| Compound | System | Method | Remark | Summed infrared intensity of their stretches (after the step, field normal to the surface) [km/mol] |
|---|---|---|---|---|
| (-111) facet of monoclinic HfO2 hydroxylated to 2.3 terminal and 2.3 bridging OH sites per nm² | those unreacted O-H bonds that were held in place (4 per cell) around the step O-H* + SiMe2(NMe2)2 → O-SiMe2(NMe2)* + HNMe2, 1.3 nm² surface cell | finite-field PBEsol | not checked against measurements; the product may have lower forms; each bond is taken as a local mode | 47 |